Computed values

tetragonal MnScSi in P4/nmm was studied in DFT-LDA, where its second-order elastic constant C44 equals 70.21 GPa, its max. atomic spin moment ms equals 1.649 μ_B, its magnetocrystalline anisotropy energy (positive for an easy axis) equals 0.081 meV per atom, its magnetocrystalline anisotropy energy density (positive for an easy axis) equals 0.866 MJ/m³ and its orbital moment of the most magnetic element equals 0.026 μ_B.
rhombohedral GeO3Zn in R32 was studied in SevenNet-l3i5 (machine-learned potential), where its second-order elastic constant C44 equals 58.62 GPa, its Poisson's ratio (Hill) equals 0.351, its isotropic aggregate VP equals 6.567 km/s, its aggregate shear-wave velocity VS equals 3.147 km/s and its Debye temperature from elastic constants equals 485.0 K.
Within PET-OMat-S+D3(BJ) (machine-learned potential), rhombohedral AgAs2K5 in R-3m is found to have a second-order elastic constant C44 of 5.25 GPa, a Poisson's ratio (Hill) of 0.303, an isotropic aggregate VP of 3.276 km/s, an aggregate shear-wave velocity VS of 1.743 km/s and a Debye temperature from elastic constants of 183.8 K.
Within PET-OMat-S (machine-learned potential), Sc2TeS in R3m is found to have a second-order elastic constant C44 of 58.98 GPa, a Poisson's ratio (Hill) of 0.249, an isotropic aggregate VP of 5.463 km/s, an aggregate shear-wave velocity VS of 3.159 km/s and a Debye temperature from elastic constants of 376.6 K.